DFT results

Pd2Al3 [P-3m1], free-standing 0.63 nm thick (11-20) film, 3 atomic layers / PBEsol on rescaled r2SCAN geometries (remark: this method missed its lab check on elements' work functions) / workfunction ϕ 4.68 eV
Mo3Si [Pm-3n], free-standing 1.41 nm thick (100) film, 11 atomic planes, Mo/Si termination top and bottom / PBEsol on rescaled r2SCAN geometries (remark: this method missed its lab check on elements' work functions) / workfunction ϕ 4.71 eV
HfN [Fm-3m], free-standing 0.65 nm thick (111) film, 5-atomic-layer slab with two Hf-terminated surfaces / PBEsol on rescaled r2SCAN geometries (remark: this method missed its lab check on elements' work functions) / workfunction ϕ 4.52 eV
Co [P63/mmc], free-standing 0.79 nm thick (0001) film, 4 atomic layers, with 9.6 F atoms/nm² adsorbed in an ordered layer on the top face / r2SCAN on rescaled PBEsol geometries (remark: this method missed its lab check on elements' work functions) / average work function of the top and bottom surfaces 5.55 eV
acetylacetonate adsorbates on platinum (111), 1.29 nm² cell, acac: acetylacetonate / rev-vdW-DF2 (remark: at best metastable in rev-vdW-DF2; a forced packing, past saturation) / φ (coverage 7.0 nm⁻²) 5.21 eV / mean Bader partial charge summed over each adsorbate, at 7.0 adsorbates per square nanometer -0.24 e
single Ca atom on free-standing ML 1T-TiS2 with a top-bottom S vacancy pair at the shortest possible separation, adsorption geometry, 46-atom sheet under periodic boundary conditions / r2SCAN+rVV10 / Φ (atom side) 4.51 eV
Cl-covered CoSi2(111), Si-Co-Si trilayer terminated (0.9 Cl per nm², starting from the bare surface), lateral cell area of 1.10 nm² / rev-vdW-DF2//r2SCAN+rVV10 / electronic work function 5.21 eV / work function change relative to the unmodified surface -0.09 eV
IrSi [Pnma], free-standing 3.14 nm thick (001) film, 40 atomic layers, both faces Si-terminated and cut 0.89 Å above the next Ir layer / PBEsol on rescaled r2SCAN geometries (remark: this method missed its lab check on elements' work functions) / workfunction ϕ 4.86 eV